BiSn₂In [I-42d] by r2SCAN+rVV10 -> interband part of Im ε(ω) at a photon energy of 0.5 eV 8.6, interband part of Im ε(ω) at a photon energy of 0.75 eV 29, interband part of Im ε(ω) at a photon energy of 1 eV 26, interband part of Im ε(ω) at a photon energy of 1.25 eV 20, interband part of Im ε(ω) at a photon energy of 1.5 eV 14, interband part of Im ε(ω) at a photon energy of 2 eV 16